Simulation summary

We ran PBEsol ΔSCF on r2SCAN+rVV10 geometries on an O atom (in C3H8O2V; bonded to C and V; accepting an H bond from O) of the adsorbed product of the step O-VO(OiPr)2* → O-VHO(OiPr)* + Me2C=O (earlier: VO(OiPr)3 binds at O-H and loses OiPr as iPrOH) on SiO2(101) (α-cristobalite, single SiOH: 4.9 nm⁻²) (surface coverage 0.61 nm⁻²) (remark: its lab check passed, but had no case like this; the product may have lower forms) and found that its binding energy Eb of the oxygen 1s level with respect to the vacuum level of the surface without adsorbates (calibrated to one measured line) is 537.85 eV and its XPS chemical shift of O 1s from the substrate component is -0.09 eV.
When a surface O atom (bonded to Hf, and to Si of the adsorbate; level with the adsorbate-free surface's top heavy atom) beside the adsorbed product of the step O-SiH2(NHtBu)* + H2O → O-SiH2(OH)* + tBuNH2 (earlier: SiH2(NHtBu)2 binds at O-H and loses NHtBu as tBuNH2) on monoclinic HfO2(-111) hydroxylated to 2.3 bridged and 2.3 terminal OH groups/nm² (surface coverage 0.76 nm⁻²) is calculated with HSE06 ΔSCF on r2SCAN+rVV10 geometries (remark: its lab check passed, but had no case like this; the product may have lower forms), the binding energy Eb of the oxygen 1s level with respect to the vacuum level of the surface without adsorbates (calibrated to one measured line) is 535.34 eV and the XPS chemical shift of O 1s from the substrate component is 0.15 eV.